First-principles data

crystal  space group  theory  result
CaMg3Zn4  Pmma  r2SCAN  Zn 3d orbital occupancy per atom 10; mean energy of the filled zinc 3d states measured from the Fermi level -7.49 eV
Ba2SeBr2  R-3m  r2SCAN+rVV10  energy above hull (E_hull) 98 meV atom⁻¹; cohesive energy 4.42 eV per atom; D_calc 4.37 g/cc
BaPt3As  Cmcm  r2SCAN  average interband contribution to Im(ε) in the 800–2500 nm range 27
NiCoSe4  P2/m  r2SCAN+rVV10  real part of the dielectric constant at a wavelength of 633 nm -0.43; ε2 at 633 nm 22